DFT results

* alpha-nickel molybdate, gold-for-molybdenum substitution (Au$_\text{Mo}$) (site 2 of 2), 1 of 4 replaced: r2SCAN+rVV10 net spin moment of the cell 7 μB, largest spin moment on one atom 1.628 μB
* Cr$_2$Mn [P$\bar{3}$m1], (10$\bar{1}$1) face, 9.9 Å thick: HISS (remark: doubtful: it includes the strain energy of another functional's geometry) surface energy 4.08 J/m²
* Hg$_3$Zn$_5$S$_4$Te$_4$ [Pm], antimony-for-tellurium substitution (Sb$_\text{Te}$) (site 4 of 4), 1 of 8 replaced: r2SCAN meta-GGA computed gap between filled and empty levels 0.000 eV
* ordered Ga$_{0.4}$Al$_{0.6}$P [C2], (100) face, 12.9 Å thick: GLLB-SC computed band gap 1.42 eV